DFT results

hybrid DFT (HSE06) predicts that AlPTe2Se2 (space group P1) has a K0 of 17 GPa.